Calculated properties

Formula, Space group, Case, Theory, Theoretical band gap Eg [eV], expt.
HfRhGe, P-62m, "biaxially strained by +2.25% in the (0001) plane, cell otherwise fixed", DFT (r2SCAN), 0.00, -
Sn2SbAuTe5, P3m1, same cell size and shape as Ge2SbAuTe5, optB88-vdW, 0.00, -
cubic PdSe2, -, ε_biax = -1.5% in the (111) plane, DFT (PBEsol), 0.00, unstrained PdSe2 (Pbca): band gap = 0.4 eV (thermal gap)
VO, R-3m, +0.5% uniaxial deformation along [0001], mBJ, 2.30, -